Formula; Symmetry; Theory; Remark; Result
Al4InP3Se3; Pmm2; r²SCAN+D3(BJ)-ATM; -; hole mass (harmonic mean over directions) 0.907 m_e
CsMgAs; C2/m; r2SCAN meta-GGA; -; hole mass (harmonic mean over directions) 0.429 m_e
Mg2Zn5Se7; R3m; r2SCAN meta-GGA; -; hole mass (harmonic mean over directions) 0.422 m_e
ScBiAs2O8; Pnc2; HSE06 hybrid DFT; -; "hole mass (harmonic mean over directions) 0.865 m_e; energy of mixing from BiAsO4 and ScAsO4 in the Pbcn structure 27.31 meV/atom"
YAgO2; C2/m; r2SCAN meta-GGA; doubtful; hole mass (harmonic mean over directions) 0.852 m_e
Sc2InAl3N6; P-3m1; AM05; -; hole mass (harmonic mean over directions) 0.626 m_e
Na2HfF6; P-31m; DFT (PBEsol); doubtful: two programs disagree under PBEsol; hole mass (harmonic mean over directions) 2.605 m_e
CsNa2Sb; R-3m; r2SCAN meta-GGA; -; hole mass (harmonic mean over directions) 0.348 m_e
Cs2NaTaSe4; I-42m; optB88-vdW; -; hole mass (harmonic mean over directions) 1.246 m_e
LaTaSe4; Cmc2_1; r2SCAN meta-GGA; doubtful; hole mass (harmonic mean over directions) 0.793 m_e
CaGeF6; R-3m; vdW-DF2; -; "hole mass (harmonic mean over directions) 2.696 m_e; energy relative to the R-3 structure 70.57 meV/atom"
Y2ScAlO6; C2/m; DFT-LDA; -; hole mass (harmonic mean over directions) 0.999 m_e
Y2CS; R3m; WC; doubtful: the gap is so narrow that the bands may be inverted; hole mass (harmonic mean over directions) 0.236 m_e
SrAuH3; R3m; r2SCAN meta-GGA; -; hole mass (harmonic mean over directions) 0.801 m_e
Al8PAs6Sb; R3m; DFT (PBEsol); -; "hole mass (harmonic mean over directions) 0.287 m_e; shear modulus (Hill average) 38.36 GPa; Young's modulus (Hill average) 97.43 GPa; elastic constant C11 128.8 GPa; elastic constant C12 44.67 GPa"
LaSO3Cl; P21/m; r2SCAN meta-GGA; doubtful; hole mass (harmonic mean over directions) 7.147 m_e
Na2CaZnF6; Fm-3m; r2SCAN meta-GGA; doubtful; hole mass (harmonic mean over directions) 2.079 m_e
ordered Sc0.5Ga0.5N; R-3m; DFT (PBEsol); -; "hole mass (harmonic mean over directions) 0.640 m_e; shear modulus (Hill average) 130.7 GPa; Young's modulus (Hill average) 326.6 GPa; elastic constant C11 428.5 GPa; elastic constant C12 129.6 GPa"
YPSe4; P-1; TASK; doubtful; hole mass (harmonic mean over directions) 1.262 m_e
SiBiTe3; R-3; DFT-LDA; -; "hole mass (harmonic mean over directions) 0.261 m_e; shear modulus (Hill average) 15.46 GPa; Young's modulus (Hill average) 39.11 GPa; elastic constant C11 67.56 GPa; elastic constant C12 21.75 GPa"
Ag3AlGa2O6; C2/m; TASK; doubtful; hole mass (harmonic mean over directions) 0.770 m_e
K4HCl2Br; P2/m; r2SCAN meta-GGA; doubtful; hole mass (harmonic mean over directions) 4.680 m_e
Cu2YBiO6; R3; r²SCAN+rVV10; doubtful; "hole mass (harmonic mean over directions) 0.795 m_e; largest spin moment on one atom 0.759 μB"
Cs2RbK3TeS2Se3; P1; DFT (PBEsol); -; "hole mass (harmonic mean over directions) 2.627 m_e; shear modulus (Hill average) 6.97 GPa; Young's modulus (Hill average) 18.15 GPa; highest zone-centre vibration of the computed cell 366.1 cm⁻¹; energy of mixing from Rb3K3TeS2Se3 and Cs3K3TeS2Se3 in the R3 structure 1.305 meV/atom; Poisson's ratio (Hill average) 0.303"